First-principles data

compound	system	functional	remark	mean adsorption energy per adsorbate at 16.9 per nm² (negative values mean binding) [eV]
AlF-covered Rh(211)	cell cross-section 1.07 nm^2	r2SCAN+rVV10//rev-vdW-DF2	not checked against measurements; the surface itself rearranges; the slab's lower magnetic state isn't used	-4.00